Computed values

MACE-MPA-0 (machine-learned potential) run on In2O3 (R-3), under +1.8% shear between [0001] and [11-20] finished: elastic strain energy = 0.636 meV atom⁻¹, shearing stress (τ) = 0.806 GPa